Calculated properties

[r²SCAN+rVV10] hydroxylated α-cristobalite SiO2(101) with 4.9 single silanols per nm², reaction O-H* + SiMe3Cl + NMe3 → O-SiMe3* + NMe3·HCl (first ligand exchange), 1.63 nm² cell: zero-point correction to the co-adsorption energy of both molecules before reaction = 0.01 eV, zero-point energy correction to the reaction energy from the separated reactants to the separated products = -0.03 eV